Calculated properties

Calculations on La$_2$C$_2$Cl (C2/c, monoclinic) with r2SCAN yield a lightness (L*) of 74, an a* value of -5, a b* coordinate in CIELAB colour space of 14 and a CIELAB chroma C* of 15.